compound, system, theory, remark, Arrhenius activation energy of the surface reaction starting from the adsorbed state at 400 °C [eV], log10 of the rate constant from the adsorbed state in s⁻¹ at 400 °C, "log10 of the one-way (forward) rate per site in s⁻¹ at 400 °C, with no reverse reaction"
bare TiN(100), "reaction [C4H9S]* + MoO2Br2 → Br* + [C4H9S]MoO2Br* at a full inhibitor layer of butanethiol (bound by BuSH → C4H9S* + ½ H2; 5.6 per nm²), less one molecule per cell,, 1.78 nm² cell, gas at 10 Pa", transition-state theory on rev-vdW-DF2//r²SCAN+rVV10, "not checked against measurements; a higher saddle may lie on the way; from a constrained structure, not a true saddle; its electronic state is in doubt; the reference layer relaxed to a lower form; the top may be a constrained point on the way into the layer; with estimated vibrations", 0.71, 7.0, -4.0